DFT results

| crystal | space group | case | functional | remark | result | expt. |
|---|---|---|---|---|---|---|
| Ge6 Si1 | C2/m, monoclinic | substitutional antimony on the germanium site (Sb_Ge) (site 3 of 6), 1 in 36 | r²SCAN | - | substitution energy 1.1 eV | - |
| PtGa | P213 | - | PBE | doubtful | density of states within about 0.4 eV of the Fermi level 0.221 states/eV per atom | - |
| zinc-blende AlAs | F-43m | (110) surface, 18.1 Å film | RPBE | - | electron affinity 4.3 eV | AlAs (F-43m): electron affinity = 3.5 eV (approximate value) |
| Br2 Cl2 Li1 Na3 | Cmm2, orthorhombic | - | r2SCAN+D3(BJ) | - | computed band gap 5.0 eV | - |
| TiNbRu2 | P4/mmm | (110) surface, 4.3 Å film | PBEsol | doubtful | density of states within about 0.2 eV of the Fermi level 0.849 states/eV per atom | - |
| Th2O2SeS | P4mm | - | HSE03 | doubtful: it includes the strain energy of another functional's geometry | energy of mixing from ThOSe and ThOS in the P4/nmm structure 10.92 meV/atom | - |
| wurtzite ZnO | P63mc | N substituting for O, 6.25% N | PBEsol | - | net spin moment of the cell 0.952 μB; largest spin moment on one atom 0.256 μB | - |
| NbSSe | P-6m2 | Mo substituting for Nb (next to 6 S), 1 in 8 | PET-OMAD-S (machine-learned potential) | doubtful: it includes the strain energy of another functional's geometry | substitution energy 0.5 eV | - |
| N2 Si1 Zn1 | R3m, rhombohedral | (11-20) facet, 7.7 Å film | PET-OMAD-S (machine-learned potential) | - | surface energy 1.2 J/m2 | - |
| Al4 As1 B4 P6 Sb1 | Imm2, orthorhombic | - | SCAN | doubtful: it includes the strain energy of another functional's geometry | energy of formation -0.2 eV/atom | - |
| ordered Si0.5Ge0.5 | R-3m, rhombohedral | neutral silicon-on-germanium antisite (Si_Ge), 64-atom cell | HSE06@PBE | - | computed widest gap near the Fermi level 1.047 eV; computed gap between filled and empty levels 1.047 eV | Si0.5Ge0.5 (alloy, amorphous): optical gap = 1.45 eV (film, hydrogenated a-Si,Ge:H, about 50 at.% Ge, glow discharge, Tauc plot) |
| BAlN2 | Pmn21 | (010) surface, 10.1 Å film | r²SCAN | doubtful: it includes the strain energy of another functional's geometry | surface energy 6.1 J/m2 | - |
| face-centered cubic Ru | - | (111) facet, 10.9 Å film | PBEsol | - | computed band gap 0.0 eV | bulk Ru (hexagonal, P63/mmc): band gap = 0 eV (a metal, no gap) |
| Au5 Cu1 Sn6 | P-3m1, trigonal | substitutional zinc on the gold site (Zn_Au) (site 2 of 3), 6.67% Zn | r²SCAN | - | density of states within about 0.4 eV of the Fermi level 0.316 states/eV per atom | - |
| ScAlN2 | Pna21 | (010) surface, 6.8 Å film | HSE06 | - | ionization energy 5.3 eV | - |
| TiSnS4 | P2/m | sheet, 1 layer | MACE-MPA-0 (machine-learned potential) | doubtful: it includes the strain energy of another functional's geometry | energy of formation -0.8 eV/atom | - |
| Ga6P3Sb2As | C2 | (100) surface, 12.3 Å film | PBE | - | electron affinity 4.0 eV | - |
| La1 P12 Ru4 | Im-3, cubic | neutral xenon interstitial (Xe_i), 34-atom cell, from the pure elements | PET-OMAD-S (machine-learned potential) | - | defect formation energy 10.4 eV | - |
| Hf1 S8 Sn3 | R-3m, rhombohedral | substitutional bismuth on the sulfur site (Bi_S) (next to 3 Sn), 1 in 32 | PBEsol | doubtful | net spin moment of the cell 0.021 μB; largest spin moment on one atom 0.002 μB | - |
| ordered Sc0.75In0.25N | Cmmm, orthorhombic | substitutional magnesium on the indium site (Mg_In), 1 in 4 | LDA | doubtful: it includes the strain energy of another functional's geometry | substitution energy -1.1 eV | - |
| NbAs2 | C2/m | (100) surface, 8.1 Å film | PBEsol | - | work function 4.6 eV | - |
| ordered Ta0.6Nb0.4 | C2/m, monoclinic | (001) facet, 15.4 Å film | r2SCAN+rVV10 | - | density of states within about 0.2 eV of the Fermi level 1.096 states/eV per atom | - |
| Co2 Ni1 Si6 | P-3m1, trigonal | neutral nitrogen interstitial (N_i), 36-atom cell | vdW-DF-cx | - | density of states within about 0.4 eV of the Fermi level 0.224 states/eV per atom | - |
| In2AlAs2Sb | Imm2 | (010) surface, 4.3 Å film | PBE+D3 | - | electron affinity 3.5 eV | - |